Simulation summary

DyMn12 (space group I-4m2, #119) by r2SCAN → average Bader volume of Dy 17.3 Å³, average Bader volume of Mn 15.8 Å³
ScFeCo2C (space group P4/mmm, #123) by r2SCAN → ρλ product along the least favorable axis 76.6 ×10⁻¹⁶ Ω m²
FrTlBr2 (space group R-3m, #166) by r2SCAN+rVV10 → Tl 6s PDOS per atom integrated over occupied states 2.0, normalized first moment of the occupied Tl 6s projected density of states about the VBM -3.31 eV, Tl 6p PDOS per atom integrated over occupied states 0.8, Br 4p PDOS per atom integrated over occupied states 5.6, normalized first moment of the occupied Br 4p projected density of states about the VBM -1.21 eV
BiNpTe (space group P4/nmm, #129) by r2SCAN+rVV10 → Fermi-level DOS including spin-orbit effects 0.019 per eV per atom
Sc6Ru2Al (space group Immm, #71) by r2SCAN → NN Sc–Ru separation 2.54 angstrom, NN Ru–Al separation 2.81 angstrom, NN Sc–Al separation 2.95 angstrom
ScHBr2 (space group P63/mmc, #194) by r2SCAN + spin-orbit coupling → spin splitting of the valence band 0.00 meV, VB spin-splitting coefficient α 0.00 eV Å, spin-orbit-induced spin splitting in the conduction band 0.00 meV, conduction-band spin-splitting coefficient α 0.00 eV Å
YHf4Rh5 (space group P4/mmm, #123) by r2SCAN → hyperbolic spectral bandwidth Δ(ħω) 0.00 eV, average imaginary part of the interband relative permittivity (800–2500 nm) 36
Ba3Ir2H12 (space group P-3m1, #164) by r2SCAN → average Bader charge of Ba 1.52 e, average Bader charge of Ir 0.04 e, average Bader charge of H -0.39 e
Zr4RhCu (space group I422) by r2SCAN → compression modulus 126 GPa
LaZn3Ge (space group Cmcm, #63) by r2SCAN → principal EFG component Vzz at the La site 5.64 ×10²¹ V/m², EFG asymmetry (La) 0.04, magnitude of the La quadrupole coupling constant 28.1 MHz, highest ν_NQR(La) 6.02 MHz, principal EFG component Vzz at the Ge site -2.02 ×10²¹ V/m², EFG asymmetry (Ge) 0.97
HfMn6Si6 (space group P6/mmm, #191) by r2SCAN → Fermi-level DOS including spin-orbit effects 0.21 per eV per atom, E_coh (SOC) 4.53 eV per atom
Ti6Sn2O (space group I4/mmm, #139) by r2SCAN → modulus of the Ti atomic spin moment with SO coupling 0.49 μB
BaCuP (space group P213) by r2SCAN + spin-orbit coupling → spin splitting of the valence band 7 meV, spin-orbit-induced spin splitting in the conduction band 22 meV
Sr4Ta2O9 (space group P-3c1) by r2SCAN → ΔE(VB1–VB2) 0.00 eV
CaIr2As2 (space group P3221, #154) by r2SCAN → effective mass of conduction electrons within the a–b plane 0.98 m_e, effective electron mass in the c direction 0.53 m_e
CaAuGa (space group P-6m2, #187) by r2SCAN → calculated band-gap energy 0.00 eV
Rb4IrO4 (space group C2/m) by r2SCAN → electron m* at 8° relative to the c axis 5.6 m_e, effective mass of conduction electrons along a direction inclined 8° to the reciprocal lattice vector a* 17 m_e, electron effective mass along [010] 32 m_e
ordered Mg3.5Zn0.5Pd (space group P3m1, #156) by r2SCAN → R at λ = 450 nm 71 %, R at λ = 550 nm 79 %, R at λ = 633 nm 75 %, R at λ = 650 nm 73 %
Mg2TiRh4Sn (space group P4/mmm, #123), recoil-free γ-ray resonance absorption by tin-119 by r2SCAN → Sn Mössbauer shift δ (w.r.t. CaSnO3 or SnO2) 1.25 mm/s, Sn Mössbauer ΔEQ -0.01 mm/s, principal EFG component Vzz at the Sn site 0.133 ×10²¹ V/m², EFG asymmetry (Sn) 0.00
DyCr2Ge2 (space group I4/mmm, #139) by r2SCAN → NN Ge–Ge separation 2.47 angstrom, NN Cr–Ge separation 2.53 angstrom, NN Dy–Ge separation 3.11 angstrom
Sr3Pt4In4 (space group Immm, #71) by r2SCAN → Sr 4d PDOS at EF (states/eV/Sr atom) 0.30, Pt 5d PDOS at EF (states/eV/Pt atom) 0.20, In 5s PDOS at EF (states/eV/In atom) 0.063, In 5p PDOS at EF (states/eV/In atom) 0.56
ThCoSb (space group F-43m, #216) by r2SCAN → compression modulus 117 GPa
Hf3CuAl3Ge2 (space group P-62m, #189) by r2SCAN → compression modulus 136 GPa
C12H11CuIN3S2 (space group P-1, #2) by r2SCAN+rVV10 → C11 15.8 GPa, C12 6.7 GPa, C13 11.4 GPa, C22 15.4 GPa, C23 11.1 GPa, C33 16.3 GPa
Y9Al3O2 (space group P-3m1, #164) by r2SCAN → electronic DOS at the Fermi energy 0.62 per eV per atom
BaCdCl4 (space group P4/nbm, #125) by HSE06 → calculated minimum vertical gap between the valence and conduction bands 5.45 eV, bandgap calculated with spin–orbit coupling (SOC) 5.42 eV
C14H10N4S2 (space group P21/c, #14) by r2SCAN+rVV10 → principal EFG component Vzz at the S site 17.7 ×10²¹ V/m², EFG asymmetry (S) 0.78, magnitude of the S quadrupole coupling constant 29.7 MHz, highest ν_NQR(S) 16.3 MHz
K2LiCdF6 (space group Fm-3m, #225) by r2SCAN → electronic DOS at the Fermi energy 0.40 per eV per atom
NaSr3PdO6 (space group R-3c, #167) by r2SCAN → total magnetic moment per atom 0.09 μ_B/atom
RbNa8Ga3P6 (space group Pnma) by r2SCAN + spin-orbit coupling → Eg (r2SCAN+SOC) 1.11 eV
NiCu (space group P63/mmc, #194) by r2SCAN → volume 10.9 Å^3/atom
TiSn2V3(PO4)6 (space group P1, #1) by r2SCAN+U → density ρ 3.54 g/cm3